Compound	Space group	System	Theory	Typical Mg–Mg nearest-neighbor distance [angstrom]	Typical nearest-neighbor distance from Mg to Mo [angstrom]	Typical Mo–Mo nearest-neighbor distance [angstrom]
Mo	Im-3m, cubic	random substitution of molybdenum by magnesium, defect-to-lattice-site ratio 6.0:100	PBEsol	3.18	2.74	2.66